DFT results

We ran DD-RSH-CAM on Li2CaMgCl6 (R3) and found that its computed direct gap Eg,dir is 8.855 eV.